At the r²SCAN+rVV10 level, Ga2Te3 (Cc) shows a distance to the next valence band of 0.15 eV.
At the r²SCAN+rVV10 level, Cd2AuGaTe4 (I-42m) shows a distance to the next valence band of 0.04 eV.
According to DFT-r2SCAN, Na2BeTiS4 (I-4) has a distance to the next valence band of 0.02 eV.
According to r²SCAN+rVV10, Sr2SnSeS3 (Ama2) has a distance to the next valence band of 0.28 eV.
According to DFT-r2SCAN, Sr3P3O10Cl (Pnma) has a distance to the next valence band of 0.00 eV.
At the r²SCAN+rVV10 level, Fr2NaTlCl6 (Fm-3m) shows a distance to the next valence band of 0.00 eV.
At the DFT-r2SCAN level, M'-DyTaO4 shows a distance to the next valence band of 0.10 eV.
According to DFT-r2SCAN, Bi2InO4F (C2/m) has a distance to the next valence band of 0.35 eV.
According to r²SCAN+rVV10, KAlPo2 (I4/mcm) has a distance to the next valence band of 0.06 eV.
At the r²SCAN+rVV10 level, C12H11NO2S (P-1) shows a distance to the next valence band of 0.11 eV.
According to r²SCAN+rVV10, AgBrCl2 (R-3m) has a distance to the next valence band of 0.00 eV.
According to DFT-r2SCAN, Cs3PO3S (P2_1/m) has a distance to the next valence band of 0.00 eV.
According to DFT-r2SCAN, RbNbO3 (P4mm) has a distance to the next valence band of 1.41 eV.
At the DFT-r2SCAN level, Ba2CrO5 (C2/m) shows a distance to the next valence band of 0.33 eV.
According to r²SCAN+rVV10, Rb3PrAc2Se6 (C2/m) has a distance to the next valence band of 0.00 eV.
At the DFT-r2SCAN level, Al2VO4(OH)3 (C2/m) shows a distance to the next valence band of 0.05 eV.